DFT results

With r2SCAN ΔSCF on r2SCAN+rVV10 geometries, we obtain for a surface Ru atom (bonded to 2 H and 9 Ru; level with the adsorbate-free surface's top heavy atom) beside the adsorbed product of the step SiH2* → SiH* + H* (earlier: SiH4 dissociates at its bond to H, then the fragment gives H to the face) on clean Ru(0001) surface (surface concentration Γ = 0.99 nm⁻²) (remark: its lab check passed, but had no case like this; one H had left the Si atom beforehand, which the equation doesn't show; the product may have lower forms) a core-level Ru 3d5/2 binding energy (from the Fermi level, calibrated to one measured line) of 279.73 eV, a core-level Ru 3d5/2 binding-energy shift (relative to the substrate's own line) of -0.26 eV, an initial-state part of the Ru 3d5/2 shift (relative to the substrate's own line) of -0.20 eV and a final-state (screening) part of the Ru 3d5/2 shift (relative to the substrate's own line) of -0.06 eV.